First-principles data

1. orthorhombic Ge5C (Imm2): PET-OMat-S (machine-learned potential) volume 19 Å³/atom